When Sc5TiW2Zn4 [I4mm] is calculated with r2SCAN+D3(BJ)-ATM (remark: doubtful: the cell and its end members may not have kept one structure), the energy of mixing from Ti3WZn2 and Sc3WZn2 in the P4/mmm structure is -16.25 meV/atom.